First-principles data

otherwise H-terminated Si(001)-2×1, band of the rock of SiH2 bonded to two Si (one mode per cell) at the reacting site before the step Cl* + H* → HCl(g) (with one atom from each of two neighbouring top atoms that aren't dimerised (SiH-Cl and SiH-H); each site atom also has an outer H), in-plane cell area of 2.4 nm² by r2SCAN+rVV10 (remark: not checked against measurements; this method's intensities are noisy on Si and Ge, and weak ones by twofold or more; less sure, as it couples to atoms that were held) → IR intensity per cell with the field normal to the surface 0.0 km/mol
β-phase Si$_{3}$N$_{4}$ (0001) surface with areal densities of 6.0 NH$_{2}$/nm² and 6.0 NH/nm², band of the scissor of NH2 bonded to Si (6 modes per cell) at the reacting site after the step N-MoF5* + NH3 → N-MoF4(NH2)* + HF (earlier: MoF6 binds at N-H and loses F as HF; one surface proton had also moved), in-plane cell area of 1.5 nm² by PBEsol (remark: not checked against measurements; the product may have lower forms; rough, from few k-points) → sum of the two in-plane components of the infrared intensity per cell 240 km/mol
2×1-reconstructed (100) face of germanium with each row consisting of identically oriented OH–Ge–Ge–H dimers, band of the bend of GeH bonded to three Ge (8 modes per cell), in-plane cell area of 1.3 nm² by rev-vdW-DF2 (remark: not checked against measurements) → IR intensity per cell with the field normal to the surface 3.5 km/mol
hydroxylated monoclinic HfO$_{2}$($\bar{1}$11) slab carrying 2.3 bridging and 2.3 terminal OH groups per square nanometer, band of the Si-C stretch of CH3 bonded to Si (mixed with the rock of CH3 bonded to Si; 2 modes per cell) at the reacting site after the step O-H* + SiMe2(NMe2)2 → O-SiMe2(NMe2)* + HNMe2, in-plane cell area of 1.3 nm² by PBEsol (remark: not checked against measurements; the product may have lower forms; rough, from few k-points) → sum of the two in-plane components of the infrared intensity per cell 61 km/mol
amorphous SiO$_{2}$ with a surface OH density of 4.1 nm⁻², band of the twist of CH2 bonded to C and Si (mixed with the rock of CH3 bonded to C; the lower in wavenumber of 2 such; one mode per cell) at the reacting site after the step O-H* + Si(nPr)(OMe)3 → O-Si(nPr)(OMe)2* + MeOH, in-plane cell area of 1.5 nm² by PBEsol (remark: not checked against measurements; one small patch, and a learned potential made the glass; the product may have lower forms; rough, from few k-points) → sum of the two in-plane components of the infrared intensity per cell 6.9 km/mol
OH/4H-SiC(0001) (1 ML, Si on-top sites), band of the torsion of OH bonded to Si (mixed with the motion of the slab's own bonds; 7 modes per cell), in-plane cell area of 1.0 nm² by r2SCAN+rVV10 (remark: not checked against measurements; an idealized termination; less sure, as it couples to atoms that were held) → IR intensity per cell with the field normal to the surface 0.0 km/mol
hydroxylated α-Al$_{2}$O$_{3}$(0001) slab bearing 15.3 bridging OH per square nanometer of surface, band of the antisymmetric Si-C stretch of CH3 bonded to Si (mixed with the rock of CH3 bonded to Si; 2 modes per cell) at the reacting site after the step O-H* + SiMe3(NMe2) → O-SiMe3* + HNMe2, in-plane cell area of 1.4 nm² by r2SCAN+rVV10 (remark: not checked against measurements; the product may have lower forms) → IR intensity per cell with the field normal to the surface 19 km/mol
bare Ru(0001), band of the up-and-down vibration of H bonded to three Ru (one mode per cell) at the reacting site after the step EtSH → SEt* + H* (EtSH dissociates at a bond to H), 1.0 nm² cell by rev-vdW-DF2 (remark: not checked against measurements; the product may have lower forms) → IR intensity per cell with the field normal to the surface 0.0 km/mol
bixbyite Y$_{2}$O$_{3}$(111) hydroxylated to 3.1 bridging OH groups per nm², band of the O-H stretch of OH bonded to three Y (6 modes per cell), in-plane cell area of 1.9 nm² by PBEsol (remark: not checked against measurements; rough, from few k-points) → sum of the two in-plane components of the infrared intensity per cell 0.3 km/mol